Calculated properties

When the C interstitial near the SiO$_{2}$/4H-SiC(11-20) interface (0.8 Å into the amorphous SiO2 from interface 1, bonded to 1 C + 1 O at charge +2, bonded to 1 C + 1 O + 1 Si at charge 0) is calculated with HSE (remark: one site in one model; a metastable level; this method missed its lab check), the E$_{t}$ − E$_{v}$ (+2/+1), 4H-SiC is 1.98 eV, the +2/+1 defect level measured down from the conduction-band bottom of 4H-SiC is 1.16 eV, the trap energy E$_{T}$ − E$_{V}$ for the +2/+1 transition, with respect to the a-SiO$_{2}$ valence band is 4.37 eV, the trap depth below the conduction band of amorphous SiO$_{2}$, +2/+1 transition is 3.10 eV, the E$_{t}$ − E$_{v}$ (+1/0), 4H-SiC is 0.62 eV and the +1/0 defect level measured down from the conduction-band bottom of 4H-SiC is 2.51 eV.